{"formula": "Mg impurity at the Σ7 (213̄0)[0001] symmetric tilt grain boundary in hexagonal close-packed Ru", "case": "substituted for the most compressed Ru atom, one solute atom per 0.61 nm² of grain boundary", "xc": "r2SCAN", "remark": "this method missed its lab check", "E_seg relative to a substitutional site in bulk Ru (negative if bound) [eV]": -0.55}